A slab cut parallel to the (001) plane of RhGe (rhodium germanide) (~10 Å thick, outermost Ge replaced by As) was studied in DFT (PBE), where its mean nearest-neighbour (NN) spacing equals 2.475 Å, its distance between the outermost atomic planes equals 8.753 Å and its nearest-neighbour distance from a substitution site to the rest of the slab equals 2.467 Å.

A two-dimensional structure of AlGa5Se3S3 was studied in DFT (PBEsol), where its mean nearest-neighbour (NN) spacing equals 2.373 Å, its distance between the outermost atomic planes equals 3.115 Å, its cell length a equals 9.795 Å, its lattice constant b equals 11.04 Å, its mean Ga–neighbor distance (4 nearest neighbors) equals 2.434 Å and its mean Al–neighbor distance (4 nearest neighbors) equals 2.412 Å.